Calculated properties

| formula | space group | method | remark | highest zone-center phonon frequency [cm-1] |
|---|---|---|---|---|
| chromium manganese phosphide (CrMnP) | P4/nmm, no. 129 | PET-OMat-S (machine-learned potential) | without LO-TO splitting | 434 |
| niobium molybdenum oxide (Nb2Mo2O11) | R-3m, no. 166 | SevenNet-l3i5+D3(BJ) (machine-learned potential) | without LO-TO splitting | 984 |
| tantalum(V) oxybromide | C2/m, no. 12 | r2SCAN+D3(BJ) | without LO-TO splitting | 826 |
| gallium aluminum oxide (GaAlO3) | R-3c, no. 167 | DFT-PBE | without LO-TO splitting | 689 |